With PBE+D3(BJ), we obtain for a two-dimensional structure of Sb₂SeTe₂ (untwisted bilayer, Se over deeper-lying Te) (remark: doubtful) an electron affinity of 4.08 eV. With PBE+D3(BJ), we obtain for HfZrSe₂Te₂ (Pm, No. 6) a density of states within about 0.4 eV of the Fermi level of 0.238 states/eV per atom. With PET-MAD-S 1.6 (machine-learned potential), we obtain for PtPdTe₄ (P2/m, No. 10) a shear modulus (Hill average) of 22.75 GPa, a Young's modulus (Hill average) of 57.13 GPa and a highest zone-centre vibration of the computed cell of 179.0 cm⁻¹. With PET-OMAD-S (machine-learned potential), we obtain for Li₂InAs (P4/mmm, No. 123) a shear modulus (Hill average) of 16.84 GPa, a Young's modulus (Hill average) of 44.41 GPa, an elastic constant C11 of 55.66 GPa, an elastic constant C12 of 42.11 GPa, an elastic constant C13 of 33.65 GPa and an elastic constant C33 of 44.19 GPa. With DFT (r2SCAN), we obtain for Zr₂SnSiO₈ (I4̄m2, No. 119) (remark: doubtful) a hole mass (harmonic mean over directions) of 3.483 m_e. Calculations on a two-dimensional structure of NbNBr with DFT-LDA yield a density of states within about 0.2 eV of the Fermi level of 1.320 states/eV per atom. With rev-vdW-DF2, we obtain for a two-dimensional structure of MoTe₂ a calculated band gap of 1.13 eV. Calculations on a two-dimensional structure of ZrSSe (parallel bilayer, Se-on-Se stacking) with DFT (PBE) yield an ionization potential of 5.71 eV.